Computed values

DFT-PBEsol run on zinc-blende InAs in F-43m, Bi on As's site, neutral (remark: the host's gap nearly or wholly closes in this functional) finished: Bi–In bond-stretching force constant (4 nearest In neighbours) = 5.5 eV/Å²